Computed values

| Compound | Space group | Case | Method | Remark | Ionization potential [eV] |
|---|---|---|---|---|---|
| CdZnO2 | Pna21 | (100) surface, 5.9 Å film | HISS | - | 6.82 |
| HfPt2S3Se3 | - | nitrogen atom occupying a sulfur lattice site (site 2 of 3) in a sheet, sublattice concentration 1/9 | r²SCAN | doubtful | 5.77 |
| Ga2AlP2Sb | Cm | (010) face, t_film = 8.0 Å | SCAN | - | 5.38 |
| AuAlS2 | C2/c | (001) face, t_film = 8.8 Å | rev-vdW-DF2 | - | 5.97 |